According to rev-vdW-DF2, *SiBr4 → *SiBr3 + *Br on t-WSi2(112) (tetragonal phase, Si-terminated) (remark: this method missed its lab check) has an activation energy from the adsorbed reactant of 0.29 eV and an Ea,app (from the gas-phase reactant) of -0.24 eV.
At the HISS level, a •Ge≡Si3 dangling-bond center close to the SiO2/relaxed Si0.75Ge0.25(001) interface (0.5 Å into the Si0.75Ge0.25 from interface 2, total charge +1, reaction: Ge-H + H in a bond of the channel → bare Ge + H2) (remark: one path at one site in one model; the reactants have a lower arrangement; the same calculation in HSE06 missed its lab check) shows an initial-state energy relative to an isolated neutral dangling bond, gas-phase H2 and a hole at the valence-band maximum of Si0.75Ge0.25 of -0.14 eV.
According to rev-vdW-DF2, a (221) slab of nickel silicide NiSi2 (Fm-3m) (outer planes as cut: Si2/Ni/Si2/Ni at depths of 0.0/0.5/0.9/1.4 Å) (remark: not checked against measurements; in this method the crystal is unstable against its neighbouring phases) has a surface energy (at mid-range chemical potentials) of 1.41 J m⁻², a surface energy (Si-poor limit) of 1.40 J m⁻² and a surface energy (Si-rich limit) of 1.41 J m⁻².
According to ωB97M-V//PBE0-D3(BJ), the gas-phase reaction ZnMe2 + H2S → ZnMe(SH) + CH4 (remark: not checked against measurements; the barrier from the reactants' complex may be much higher) has a ΔH‡ (298 K), one step, relative to separated reactants of 84.1 kJ mol⁻¹, a Gibbs free energy of activation at 298 K and 1 bar (one step, relative to separated reactants) of 122 kJ mol⁻¹, a Gibbs free energy of activation at 500 K and 1 bar (one step, relative to separated reactants) of 148 kJ mol⁻¹ and a Gibbs free energy of activation at 700 K and 1 bar (one step, relative to separated reactants) of 174 kJ mol⁻¹.